AmO2F2 (R-3m): theory against experiment

Density. Experiment gives 6.6 g/cm³ (X-ray diffraction). Calculations give 7.01 g/cm³ with r2SCAN+rVV10.